At the r2SCAN level, orthorhombic CrS3Th (Pnma) shows an E_hull of 0.0 meV/atom, an E_coh of 5.41 eV atom⁻¹, a calculated density of 6.07 g/cm³ and an E_form (SOC) of -1.752 eV atom⁻¹.
According to r2SCAN+rVV10, CdInSbTe (R3m) has a square root of the per-axis mean-square displacement (MSD) of Cd at 0 K of 0.049 Å, a square root of the per-axis mean-square displacement (MSD) of In at 0 K of 0.044 Å, a square root of the per-axis mean-square displacement (MSD) of Sb at 0 K of 0.042 Å and a square root of the per-axis mean-square displacement (MSD) of Te at 0 K of 0.042 Å.
According to r2SCAN, SrZnB2O5 (C2) (remark: signs depend on the cell's orientation) has a piezoelectric coefficient d34 of 19.2 pC/N and a piezoelectric coefficient d36 of -11.3 pC/N.
At the HSE06 with spin–orbit coupling level, free holes in tetragonal potassium metaperiodate (I4_1/a) (remark: The holes are so heavy that they may hop rather than move in bands, which the calculation assumes) shows a peak thermoelectric power factor per relaxation time at 300 K of 13 ×10¹⁰ W/(m K² s), a peak thermoelectric power factor per relaxation time at 600 K of 14 ×10¹⁰ W/(m K² s) and a peak thermoelectric power factor per relaxation time at 900 K of 15 ×10¹⁰ W/(m K² s).